DFT results

According to rev-vdW-DF2, an ordered monolayer of the thiol C12H26S (R-SH → RS* + ½ H2, R = dodecyl) on unmodified silver (111) (3.97 molecules/nm², 2 per cell) (remark: this kind of calculation missed its lab check; without the metal adatoms that real thiolates bind; such changes were mostly too negative) has a work function difference (coated minus uncoated) of -0.76 eV.
At the rev-vdW-DF2 level, an ordered monolayer of the amine C12H27N (R-NH2 → RNH2*, R = dodecyl) on bare TiN(100) (4.48 molecules per nm², 2 per cell) (remark: this kind of calculation missed its lab check; such changes were mostly too negative) shows a work function difference (coated minus uncoated) of -1.63 eV.
According to optB88-vdW on rev-vdW-DF2 geometries, an ordered monolayer of the amine C12H27N (R-NH2 → RNH2*, R = dodecyl) on unmodified cobalt (0001) (4.76 molecules/nm², 1 per cell) (remark: this kind of calculation missed its lab check; such changes were mostly too negative; noisy by about 0.05 eV) has a work function difference (coated minus uncoated) of -2.96 eV.
According to r2SCAN+rVV10 on rev-vdW-DF2 geometries, an ordered monolayer of the carboxylic acid C13H26O2 (R-COOH → RCOO* + ½ H2, R = dodecyl) on unmodified tantalum (110) (5.21 molecules/nm², 2 per cell) (remark: this kind of calculation missed its lab check; such changes were mostly too negative; a carboxylate has bent over, and binds through its carbon too) has a work function difference (coated minus uncoated) of -1.99 eV.